{"compound": "Si₂Ge≡Si• defect at the SiO2/Si0.5Ge0.5(001) interface, Si0.5Ge0.5 pseudomorphic to Si", "system": "0.8 Å into the Si0.5Ge0.5 from interface 2, total charge 0, reaction: Si-H + HF → Si-F + H2", "method": "r2SCAN + harmonic transition-state theory", "remark": "one path at one site in one model; only H's modes are counted; no tunnelling; not checked against measurements", "ratio of reverse rate constants for H and D, kr(H)/kr(D), at 125 °C": 2.2, "ratio of reverse rate constants for H and D, kr(H)/kr(D), at 400 °C": 2.0}
{"compound": "Si DB with Si_2O backbonding near the HfSiO4/Si(001) interface", "system": "0.7 Å into the Si from interface 1, the upper (001) face of Si against HfSiO4, total charge +1, reaction: Si-H → bare Si + H in a nearby bond", "method": "r2SCAN + harmonic transition-state theory", "remark": "one path at one site in one model; only H's modes are counted; no tunnelling; the same calculation in HSE06 missed its lab check", "ratio of reverse rate constants for H and D, kr(H)/kr(D), at 125 °C": 1.9, "ratio of reverse rate constants for H and D, kr(H)/kr(D), at 400 °C": 1.6}
{"compound": "dangling bond on a Ga atom back-bonded to two As and one O, near the interface between Al2O3 and GaAs(001) terminated by Ga", "system": "0.8 Å into the GaAs from interface 1, the upper cation-terminated (001) face of GaAs against Al2O3, total charge 0, reaction: among the atoms of Ga-H + HF, a step that breaks Ga-H, Al-O, Al-O, O-Al and F-H and forms Ga-O, O-Al, O-Al, Al-F, Al-F, Al-O, Al-O and H-H", "method": "r2SCAN + harmonic transition-state theory", "remark": "one path at one site in one model; a more direct path may be much lower; the products have a lower arrangement; only H's modes are counted, with one too many at the saddle; no tunnelling; not checked against measurements", "ratio of reverse rate constants for H and D, kr(H)/kr(D), at 125 °C": 0.9, "ratio of reverse rate constants for H and D, kr(H)/kr(D), at 400 °C": 1.1}
{"compound": "near-interfacial V_O in Si0.75Ge0.25(001)/SiO2/HfO2 (Si0.75Ge0.25 pseudomorphic to Si)", "system": "2.6 Å into the amorphous SiO2 from interface 1, the upper (001) face of Si0.75Ge0.25 against SiO2, total charge 0, reaction: among the atoms of Si-Si + HF, a step that breaks F-H and forms Hf-O, O-Hf, Si-H and Si-F", "method": "r2SCAN + harmonic transition-state theory", "remark": "one path at one site in one model; a more direct path may be much lower; only H's modes are counted; no tunnelling; not checked against measurements", "ratio of reverse rate constants for H and D, kr(H)/kr(D), at 125 °C": 2.9, "ratio of reverse rate constants for H and D, kr(H)/kr(D), at 400 °C": 2.0}
{"compound": "undercoordinated Ge atom (three bonds to Si, one dangling bond) near the boundary between SiO2 and the (001) surface of relaxed Si0.75Ge0.25", "system": "0.5 Å into the Si0.75Ge0.25 from interface 2, total charge 0, reaction: Ge• + H2O → Ge-OH + H", "method": "r2SCAN + harmonic transition-state theory", "remark": "one path at one site in one model; the released atom ends up bonded, not free; only H's modes are counted; no tunnelling; not checked against measurements", "ratio of reverse rate constants for H and D, kr(H)/kr(D), at 125 °C": 2.2, "ratio of reverse rate constants for H and D, kr(H)/kr(D), at 400 °C": 1.7}
{"compound": "O vacancy near the interface of SiO2 deposited on the polar faces of GaN", "system": "6.1 Å into the amorphous SiO2 from interface 1, the Ga face, (0001), of GaN against SiO2, total charge +1, reaction: Si-H-Si → Si-Si + H on a nearby anion", "method": "r2SCAN + harmonic transition-state theory", "remark": "one path at one site in one model; more than one step, with one saddle converged; the products have a lower arrangement; only H's modes are counted; no tunnelling; not checked against measurements", "ratio of reverse rate constants for H and D, kr(H)/kr(D), at 125 °C": 4.7, "ratio of reverse rate constants for H and D, kr(H)/kr(D), at 400 °C": 2.7}